Computed values

Formula, Symmetry, System, Functional, Remark, Result
tetragonal TiAl2, "I4_1/amd, tetragonal", "(001) facet, film 6.1 angstroms in thickness", r²SCAN+rVV10, -, calculated band gap 0.0 eV
tetragonal Hf2PtCu, "P4/mmm, tetragonal", "(110) facet, film 9.4 angstroms in thickness", RPBE, doubtful: it includes the strain energy of another functional's geometry, surface energy 1.4 J/m²
trigonal ordered MoSe0.25Te1.75, "P3m1, trigonal", "neutral vacant tellurium site (site 6 of 7), 36-atom cell, chemical potentials of the pure elements", SevenNet-l3i5 (machine-learned potential), doubtful: it includes the strain energy of another functional's geometry, formation energy 1.8 eV
hexagonal TiSiC2, "P6_3mc, hexagonal", "(11-20) facet, film 4.8 angstroms in thickness", PBEsol, -, surface energy 2.3 J/m²
orthorhombic VW3Si8, "Immm, orthorhombic", "(010) facet, film 11.8 angstroms in thickness", PBE, -, calculated band gap 0.0 eV
orthorhombic ordered SrCaSi0.5Ge0.5, "Pmn2_1, orthorhombic", "(100) facet, film 9.8 angstroms in thickness", LDA, -, electron affinity 2.9 eV
NbWTi2O8, Pm, "neutral O vacancy (site 4 of 8), 24-atom cell", LDA, -, density of states within about 0.4 eV of the Fermi level 0.408 states/eV per atom
Ti2SiGe, Pmmm, "Ga substituting for Ge, under -1.2% of biaxial strain in the (100) plane (on the ordered crystal's own axes), 1 in 8", r²SCAN+D3(BJ), -, density of states within about 0.4 eV of the Fermi level 0.564 states/eV per atom
L11 CuNi, -, "(11-20) facet, film 5.0 angstroms in thickness", PBE, -, work function 4.5 eV
rhombohedral ordered ZnS0.4Te0.6, "R3m, rhombohedral", "(11-20) facet, film 6.1 angstroms in thickness", PBEsol, -, ionization energy 5.5 eV
monoclinic ordered MoSe1.25S0.75, "Cm, monoclinic", -, optB88-vdW, -, calculated widest gap near the Fermi level 0.839 eV; calculated gap between filled and empty levels 0.839 eV
ZrSn3O8, Immm, "neutral O vacancy (site 3 of 3), 24-atom cell, from the pure elements", SevenNet-l3i5 (machine-learned potential), -, formation energy 4.3 eV
ε-titanium hydride, "I4/mmm, tetragonal", "(101) facet, film 7.6 angstroms in thickness", PBE, -, surface energy 1.3 J/m²
monoclinic Ba3Zn2As4, "C2/m, monoclinic", "(010) facet, film 6.8 angstroms in thickness", PBE, -, surface energy 0.6 J/m²
Li5In4, -, "(0001)-oriented slab, t_film ≈ 9 Å, surface ∥ parent {111}_cubic, outermost Li → Cd", PBEsol, -, mean distance to the nearest neighbour 2.833 Å; height between the outermost atoms 8.044 Å; distance from a replaced site to the nearest atom of the rest of the film 2.840 Å
tetragonal ordered TiGa0.5Al0.5, "P4/mmm, tetragonal", -, PBE, -, formation energy -0.4 eV per atom